Simulation summary

According to r2SCAN+rVV10, orthorhombic Mo1 O8 V2 in Pmmn, #59 has an E_f of -2.3 eV atom⁻¹.

At the r2SCAN meta-GGA level, orthorhombic B2 Mn1 Ta1 in Pmc21, #26 shows an E_f of -0.6 eV atom⁻¹.

At the r2SCAN meta-GGA level, trigonal As2 Be2 Na1 Rb1 in P-3m1, #164 shows an E_f of -0.5 eV atom⁻¹.

According to r2SCAN meta-GGA, rhombohedral B1 Be2 F2 H1 O3 in R32, #155 has an E_f of -2.7 eV atom⁻¹.

At the r2SCAN meta-GGA level, hexagonal germanium (Ge) in P-6m2, #187 shows an E_f of 0.1 eV atom⁻¹.

At the DFT (PBE) level, GdScSb in P4/nmm shows an E_f of -0.9 eV atom⁻¹.

According to r2SCAN meta-GGA, tetragonal Mg3 N3 Zr2 in I4/mmm, #139 has an E_f of -1.2 eV atom⁻¹.

According to DFT (PBE), cubic Au1 Pd1 Zn1 Zr1 in F-43m, #216 has an E_f of -0.6 eV atom⁻¹.

At the DFT (PBEsol) level, TmAg4Zn in Cmc21 shows an E_f of -0.2 eV atom⁻¹.

At the r2SCAN+U level, cubic rubidium hexafluorotitanate shows an E_f of -3.5 eV atom⁻¹.

According to r2SCAN meta-GGA, tetragonal B2 C1 Rh2 Th1 in I4/mmm, #139 has an E_f of -0.7 eV atom⁻¹.

At the r2SCAN meta-GGA level, tetragonal K1 Np1 O6 Ra2 in I4/m, #87 shows an E_f of -2.8 eV atom⁻¹.

At the r2SCAN+U level, sarcopside-type nickel(II) phosphate in P21/c, #14 shows an E_f of -2.0 eV atom⁻¹.

According to r2SCAN meta-GGA, tetragonal Hg1 O5 Pb2 Ti1 in P4mm, #99 has an E_f of -1.7 eV atom⁻¹.

At the r2SCAN meta-GGA level, rhombohedral Ba2 Ni1 O6 Ti1 in R-3m, #166 shows an E_f of -2.6 eV atom⁻¹.

At the r2SCAN meta-GGA level, tetragonal Ge2 Pd2 Rb1 in I4/mmm, #139 shows an E_f of -0.4 eV atom⁻¹.

At the r2SCAN meta-GGA level, tetragonal In2 Pt2 Rb1 in I4/mmm, #139 (spin-unpolarized) shows an E_f of -0.4 eV atom⁻¹.

According to r2SCAN+U+rVV10, rhombohedral Br3 In1 V1 in R-3c, #167 has an E_f of -0.9 eV atom⁻¹.

According to DFT (PBE), CsNaSn2 in C2/c has an E_f of -0.3 eV atom⁻¹.

According to r2SCAN meta-GGA, tetragonal Fe1 Mn1 Pd2 in I4/mmm, #139 has an E_f of -0.3 eV atom⁻¹.

According to r2SCAN meta-GGA, rhombohedral sodium orthovanadate (Na3VO4) in R3c, #161 has an E_f of -2.3 eV atom⁻¹. When Na3VO4 (phase not stated) is measured, the formation enthalpy is -420.2 kcal/mol (298 K).

At the DFT (PBE) level, orthorhombic potassium hexafluoroantimonate (KSbF6) in Cmcm, #63 shows an E_f of -2.5 eV atom⁻¹.

According to r2SCAN meta-GGA, hexagonal Al9 Co2 La1 in P6/mmm, #191 has an E_f of -0.4 eV atom⁻¹.

According to r2SCAN meta-GGA, rhombohedral B2 Ca1 Ga2 O7 in R32, #155 has an E_f of -2.5 eV atom⁻¹.

According to r2SCAN+U, cubic Cl12 Mn3 Rb4 in Im-3m, #229 has an E_f of -1.8 eV atom⁻¹.

According to r2SCAN meta-GGA, monoclinic Cs2 Fe1 O3 in C2/c, #15 has an E_f of -1.6 eV atom⁻¹.

According to r2SCAN meta-GGA, hexagonal B2 Rh3 Sm1 in P6/mmm, #191 has an E_f of -0.8 eV atom⁻¹.

At the r2SCAN+D4 level, triclinic Al2 Br8 Hg5 in P-1, #2 shows an E_f of -0.8 eV atom⁻¹.

At the r2SCAN+U+rVV10 level, KVMoCl6 in P1 shows an E_f of -1.6 eV atom⁻¹.

According to HSE06 hybrid DFT, triclinic Cr2 Cu5 Fe3 S10 in P1, #1 has an E_f of -0.6 eV atom⁻¹.

According to r2SCAN meta-GGA, tetragonal Ag1 Cs1 Te2 in I4/mmm, #139 has an E_f of -0.6 eV atom⁻¹.

According to r2SCAN meta-GGA, monoclinic Li4 O6 Os1 Rh1 in C2, #5 has an E_f of -1.7 eV atom⁻¹.